Calculations on Al at a substitutional site in cubic diamond (C) (in the q = -1 charge state) with r²SCAN yield an isotropic on-site force constant of Al of 43.5 eV/Å².
With r²SCAN, we obtain for substitutional Al on the Ga site in beta-Ga$_2$O$_3$ (C2/m) (Ga(tet) site, q = 0) an on-site spring constant k$_{min}$ of aluminum in the most compliant direction of 22.8 eV/Å², an on-site IFC of Al (intermediate axis) of 27.0 eV/Å² and an Al self-force constant along the stiffest principal axis of 29.8 eV/Å².
Calculations on substitutional Al on the Ge site in tetragonal GeO$_2$ (in the q = -1 charge state) with HSE06 yield an on-site spring constant k$_{min}$ of aluminum in the most compliant direction of 14.9 eV/Å², an on-site IFC of Al (intermediate axis) of 17.9 eV/Å² and an Al self-force constant along the stiffest principal axis of 27.0 eV/Å².
Calculations on substitutional Al on the Si site in 3C-SiC (F$\bar{4}$3m) (in the q = -1 charge state) with HSE06 yield an isotropic on-site force constant of Al of 20.4 eV/Å².
Calculations on alpha-Al$_2$O$_3$ (R$\bar{3}$c) with r²SCAN yield an on-site spring constant k$_{min}$ of aluminum in the most compliant direction of 20.3 eV/Å², an on-site IFC of Al (intermediate axis) of 23.0 eV/Å² and an Al self-force constant along the stiffest principal axis of 23.0 eV/Å².
Calculations on substitutional Al on the B site in zinc-blende BP (zero net charge) with r²SCAN yield an isotropic on-site force constant of Al of 20.7 eV/Å².
Calculations on substitutional Al on the Ga site in zinc-blende GaAs (zero net charge) with HSE06 yield an isotropic on-site force constant of Al of 10.4 eV/Å².
Calculations on substitutional Al on the Zn site in wurtzite ZnO (P6$_3$mc) (in the q = +1 charge state) with HSE06 yield an on-site spring constant k$_{min}$ of aluminum in the most compliant direction of 23.7 eV/Å², an on-site IFC of Al (intermediate axis) of 24.9 eV/Å² and an Al self-force constant along the stiffest principal axis of 24.9 eV/Å².